IrRh6Fe in Fm-3m, cubic, 193Ir nuclear gamma resonance (NGR) spectrum by DFT-r2SCAN -> isomeric shift of iridium referred to Ir metal 0.90 mm/s
Sr6IrSb2 in P-62m, 193Ir Mössbauer spectrum by r²SCAN+rVV10 -> isomeric shift of iridium referred to Ir metal 1.38 mm/s
IrGe2 in I4/mcm, tetragonal, 193Ir nuclear gamma resonance (NGR) spectrum by DFT-r2SCAN -> isomeric shift of iridium referred to Ir metal -0.67 mm/s
IrRu6V5 in Immm, orthorhombic, 193Ir nuclear gamma resonance (NGR) spectrum by DFT-r2SCAN -> isomeric shift of iridium referred to Ir metal 1.06 mm/s
ZnIr2Ni8 in C2/m, monoclinic, 193Ir nuclear gamma resonance (NGR) spectrum by DFT-r2SCAN -> isomeric shift of iridium referred to Ir metal 0.83 mm/s
FeNi14Ir in Amm2, 193Ir Mössbauer spectrum by DFT-r2SCAN -> isomeric shift of iridium referred to Ir metal 1.22 mm/s
Ir2Co3Ca2B4 in Fmmm, orthorhombic, 193Ir nuclear gamma resonance (NGR) spectrum by DFT-r2SCAN -> isomeric shift of iridium referred to Ir metal 0.34 mm/s
CrIrSbO6 in P42nm, 193Ir Mössbauer spectrum by DFT-r2SCAN -> isomeric shift of iridium referred to Ir metal -1.10 mm/s
CuIrLa2Ge4 in Amm2, orthorhombic, 193Ir nuclear gamma resonance (NGR) spectrum by DFT-r2SCAN -> isomeric shift of iridium referred to Ir metal 0.12 mm/s
IrLa5Ge2 in Pnma, orthorhombic, 193Ir nuclear gamma resonance (NGR) spectrum by DFT-r2SCAN -> isomeric shift of iridium referred to Ir metal 3.04 mm/s
AlTaIr2 in P4/mmm, tetragonal, 193Ir nuclear gamma resonance (NGR) spectrum by DFT-r2SCAN -> isomeric shift of iridium referred to Ir metal 0.42 mm/s
CuIrMg4La2 in Amm2, orthorhombic, 193Ir nuclear gamma resonance (NGR) spectrum by DFT-r2SCAN -> isomeric shift of iridium referred to Ir metal 1.63 mm/s
Mg16IrAl12 in Cm, 193Ir Mössbauer spectrum by DFT-r2SCAN -> isomeric shift of iridium referred to Ir metal 0.21 mm/s
Al3IrLa3Ge2 in P-62m, hexagonal, 193Ir nuclear gamma resonance (NGR) spectrum by DFT-r2SCAN -> isomeric shift of iridium referred to Ir metal 0.72 mm/s
SrZrIr2Al in I-4m2, 193Ir Mössbauer spectrum by DFT-r2SCAN -> isomeric shift of iridium referred to Ir metal 2.07 mm/s
IrVSi in Pnma, orthorhombic, 193Ir nuclear gamma resonance (NGR) spectrum by DFT-r2SCAN -> isomeric shift of iridium referred to Ir metal 0.53 mm/s